DFT results

- BaAcAg₄ in No. 191: r2SCAN E_form -0.30 eV per atom
- TiTaIn₂ in No. 123: r2SCAN E_form -0.07 eV per atom